According to r2SCAN+rVV10, SnF<sub>3</sub> (R-3, rhombohedral) has an enthalpy of formation of -2.61 eV per atom.
At the r²SCAN level, CsSrAsO3 (P213) shows an enthalpy of formation of -2.17 eV per atom.
At the r²SCAN level, Mg<sub>2</sub>BC (R3m, rhombohedral) shows an enthalpy of formation of 0.06 eV per atom.
At the r2SCAN+rVV10 level, InPbSeI (R3m, rhombohedral) shows an enthalpy of formation of -0.54 eV per atom.